| Compound | Symmetry | Case | Theory | Remark | Defect formation energy [eV] |
|---|---|---|---|---|---|
| ordered Pb2CdSe1.5Te1.5 | Cm | v_Te⁰ (site 3 of 3), 36-site supercell, all Δμ = 0 relative to the elemental phases | HSE | doubtful: it includes the strain energy of another functional's geometry | 2.1 |
| ordered Ge1.75Si0.25C | P3m1 | Si_Ge⁰ (site 5 of 7), 36-site supercell, all Δμ = 0 relative to the elemental phases | rev-vdW-DF2 | doubtful: it includes the strain energy of another functional's geometry | -0.6 |